Formula  Theory  Relative energy (starting structure = 0) [eV]
Si: the Si(001) surface with 1 B and 4 Cl added, structure 56fa09  r²SCAN  -0.96